First-principles data

compound, space group, case, functional, result
ZrTiS6, No. 6, -, r2SCAN+D3(BJ), formation energy -1.37 eV per atom
TaNbCN, No. 25, -, PBEsol, "density of states within about 0.2 eV of the Fermi level 0.521 states/eV per atom; mean Fermi velocity 3.835 10⁵ m/s; shear modulus (Hill average) 195.1 GPa; Young's modulus (Hill average) 486.4 GPa; Drude plasma energy (mean over directions) 4.577 eV; resistivity times mean free path, ρλ (mean over directions) 10.21 10⁻¹⁶ Ω m²"
RbNaPdC2, No. 156, -, vdW-DF-cx, formation energy 0.12 eV per atom
WTa2Pt, No. 123, on the lattice of WMo2Pt, PET-OMAD-S (machine-learned potential), shear modulus (Hill average) 59.45 GPa; Young's modulus (Hill average) 169.5 GPa; elastic constant C11 391.9 GPa; elastic constant C12 384.2 GPa; elastic constant C13 361.4 GPa; elastic constant C33 420.5 GPa